Calculated properties

When HfNbS4 (C2/m) is calculated with DFT-LDA (remark: doubtful: it includes the strain energy of another functional's geometry), the energy of formation is -1.41 eV/atom.

When Y5S6 (C2/m) is calculated with PET-OMat-S (machine-learned potential), the energy of formation is -2.10 eV/atom.

In experiments on FeSe (P63/mmc), the formation enthalpy is -75 kJ/mol (NiAs type, 298 K). We ran DFT (PBEsol) on FeSe (P6_3/mmc) and found that its energy of formation is -0.13 eV/atom.

We ran r2SCAN-L on VFeNi4 (Cmmm) (remark: doubtful: it includes the strain energy of another functional's geometry) and found that its energy of formation is -0.10 eV/atom.

We ran r2SCAN meta-GGA on CrAu5 (Pm) (remark: doubtful: it includes the strain energy of another functional's geometry) and found that its energy of formation is -0.03 eV/atom.

When CsLiZnTe2 (I-4m2) is calculated with DFT-LDA, the energy of formation is -0.93 eV/atom.

We ran WC on Zn8S6TeSe (Pm) (remark: doubtful: it includes the strain energy of another functional's geometry) and found that its energy of formation is -0.77 eV/atom.

We ran MACE-MPA-0 (machine-learned potential) on Sc4P3Bi (Pm-3m) and found that its energy of formation is -1.12 eV/atom.